formula; space group; case; theory; remark; smallest-magnitude principal component of the indium-115 hyperfine interaction [MHz]; indium-115 hyperfine tensor eigenvalue with the second-largest absolute value [MHz]; largest-magnitude principal value of the ¹¹⁵In hyperfine tensor [MHz]
InGaZnO₄; P2/m; Zn_Ga center, Ga and Zn ordered in rows, charge +1, spin 1, about Cs symmetry, nucleus: In with 6 O at 2.14 to 2.24 Å, 3.28 Å from the atom with the most spin, mean of 2 alike; hybrid DFT (HSE06); the isotropic part lacks core polarization; -12.3; -12.9; -13.1
c-In₂O₃; -; Ge_In-N_O associate, charge +3, spin 1/2, on the In site with 6 O at a mean 2.19 Å, about C1 symmetry, nucleus: In with 5 O at 2.09 to 2.17 Å, 3.03 Å from the atom with the most spin; hybrid DFT (HSE06); the isotropic part lacks core polarization; -14.3; -19.4; -20.1